First-principles data

[one-shot HSE06 on r2SCAN+rVV10 orbitals and geometries] free-standing (101̄0) film of 4 cation layers cut from hexagonal (P-3m1) La₂O₃, 3.9 × 3.9 × 6.1 Å cell setting, 2×1 lateral supercell, uptake of 5 H₂O per 48 Å² of each surface (remark: not checked against measurements; sensitive to the arrangement of H; the k-mesh can miss a band edge): average bulk-based EA of the two surfaces = 0.80 eV
[one-shot HSE06 on r2SCAN+rVV10 orbitals and geometries] t-Hf₀.₅Zr₀.₅O₂ (101) slab in vacuum (P42/nmc, 5 cation layers), 3 NH₃ adsorbed on each side of the slab per 45 Å² cell, Hf and Zr on alternating planes, indexed to a 3.6 × 3.6 × 5.2 Å bulk cell (remark: not checked against measurements; it may have no barrier to the lower form; sensitive to the arrangement of H; only metastable; the k-mesh can miss a band edge): electron affinity χ referenced to the bulk CBM on the side with the higher vacuum level = -0.11 eV, electron affinity χ of the lower-E_vac face, referenced to the bulk conduction band minimum = -0.19 eV
[r2SCAN+rVV10] free-standing (001) slab of polar orthorhombic (Pca21) ZrO₂ with 2 cation layers, c as the polar axis, uptake of 2 H₂O per surface in a 27 Å² cell (remark: not checked against measurements; it may have no barrier to the lower form; sensitive to the arrangement of H; only metastable; the k-mesh can miss a band edge): electron affinity of the P+ face measured from the bulk E_C = 1.36 eV, χ (bulk CBM, P⁻ surface) = 1.62 eV
[one-shot HSE06 on r2SCAN+rVV10 orbitals and geometries] unsupported ultrathin film of rutile-phase TiO₂ (P42/mnm) consisting of 6 cation planes parallel to (110), (2×1) slab cell, clean, 1 Ta-for-Ti and 1 N-for-O substitutions per 38 Å² surface unit cell, dopants in the subsurface cation layer (second from the surface) (remark: not checked against measurements; one-shot gaps come out too wide in this compound; the k-mesh can miss a band edge): electron affinity (EA) at the face closest to the dopants = 4.47 eV, E_vac − E_CBM at the far surface = 4.36 eV, computed electronic band gap (counting any surface states) = 3.68 eV
[one-shot HSE06 on r2SCAN+rVV10 orbitals and geometries] isolated AlN(0001) slab of 2 cation planes built from the P6_3mc wurtzite phase, 2×2 surface unit cell, area 33 Å², 3 F⁻ added to the positively charged face and an equal number of H⁺ to the negatively charged face (remark: not checked against measurements; sensitive to the arrangement of H; the k-mesh can miss a band edge): electron affinity of the P+ face measured from the bulk E_C = 2.51 eV, χ (bulk CBM, P⁻ surface) = -0.57 eV
[one-shot HSE06 on r2SCAN+rVV10 orbitals and geometries] isolated TiO₂(101) slab of 6 cation layers cleaved from bulk anatase (I41/amd), p(2×1), clean surfaces, 1 substitutional Ca at Ti sites with 1 O vacancy per 39 Å² cell, dopants in the middle of the film (remark: not checked against measurements; one-shot gaps come out too wide in this compound; the k-mesh can miss a band edge): electron affinity (EA) at the higher-vacuum-level face = 4.13 eV, electron affinity of the surface with the lower vacuum level = 4.05 eV, computed electronic band gap (counting any surface states) = 4.28 eV
[r2SCAN+rVV10] unsupported ultrathin film of rutile-phase TiO₂ (P42/mnm) consisting of 6 cation planes parallel to (101), 2×1 cell, 1 × (O → 2 Cl) on each face, 50 Å² cell (remark: not checked against measurements; the k-mesh can miss a band edge): average bulk-based EA of the two surfaces = 5.89 eV